DFT results

At the r2SCAN+rVV10 level, TlZnMoO4(OH) (P21, #4) shows a density of 5.67 g/cm³ and a cohesive energy of 4.62 eV/atom.